DFT results

Q: What does HSE06 give for CaO4W (P2/c, no. 13) (+0.8% biaxial strain in the (100) plane)?
A: The computed energy gap is 5.0 eV.

Q: What does HSE06 give for CdKLiS2 (I-4m2, no. 119)?
A: The computed energy gap is 3.0 eV.